Computed values

formula & symmetry & system & theory & result \\
\hline
Ba$_2$SrAu$_3$In$_9$ & Fmm2 & - & HSE06 & DOS within ~0.4 eV of E$_F$ 0.360 states/eV per atom \\
Ni3AlAg2Cu9 & Cm & - & r2SCAN & DOS within ~0.4 eV of E$_F$ 0.465 states/eV per atom; spin polarisation near the Fermi level -19.59 %; maximum local spin moment 0.336 μ_B \\
Ag$_5$Al$_7$ & Amm2 & - & SG4 & DOS within ~0.4 eV of E$_F$ 0.295 states/eV per atom \\
W$_3$TiS$_8$ & P$\bar{6}$m2 & - & r2SCAN+D3(BJ) & DOS within ~0.4 eV of E$_F$ 0.141 states/eV per atom \\
NbSn$_4$S$_8$Se$_2$ & P3m1 & - & r2SCAN+rVV10 & DOS within ~0.4 eV of E$_F$ 0.154 states/eV per atom \\
ordered Zr$_2$Al$_{0.5}$In$_{0.5}$ & Pmma & - & PBEsol & DOS within ~0.4 eV of E$_F$ 0.982 states/eV per atom; relative energy E$_{rel}$ (reference: P$\bar{6}$m2 ordering) -1.528 meV atom⁻¹ \\
TaW$_4$MoC$_6$ & P3m1 & lattice fixed to that of TaW$_4$MoN$_6$ & r2SCAN-L & DOS within ~0.4 eV of E$_F$ 0.291 states/eV per atom \\
ordered ZrNbTa$_2$Si$_{0.5}$Ge$_{1.5}$ & I4mm & - & PBEsol & DOS within ~0.4 eV of E$_F$ 0.462 states/eV per atom \\
Ti$_4$RuFe$_3$ & I4/mmm & I4/mmm atomic arrangement with 50% mixed pairs & PBEsol & DOS within ~0.4 eV of E$_F$ 0.469 states/eV per atom; relative energy E$_{rel}$ (reference: P4/mmm ordering) 1.328 meV atom⁻¹ \\
TiVS$_2$ & P312 & - & LDA & DOS within ~0.4 eV of E$_F$ 0.757 states/eV per atom \\
Ge$_5$Si$_4$C$_3$ & Pm & - & r2SCAN & DOS within ~0.4 eV of E$_F$ 0.069 states/eV per atom \\
Ti$_3$C$_2$Si & P6$_3$/mmc & - & HSE06 & DOS within ~0.4 eV of E$_F$ 0.256 states/eV per atom \\
V$_2$Pd & Fmmm & - & WC & DOS within ~0.4 eV of E$_F$ 1.065 states/eV per atom \\
W$_3$NbS$_6$Te$_2$ & Imm2 & lattice fixed to that of W$_3$VS$_6$Te$_2$ & rVV10 & DOS within ~0.4 eV of E$_F$ 0.327 states/eV per atom \\
UNi2Ge2 & I4/mmm & - & LDA & DOS within ~0.4 eV of E$_F$ 1.719 states/eV per atom; maximum local spin moment 1.702 μ_B \\
TaSi$_5$CGe$_5$ & P3m1 & - & PBEsol & DOS within ~0.4 eV of E$_F$ 0.429 states/eV per atom \\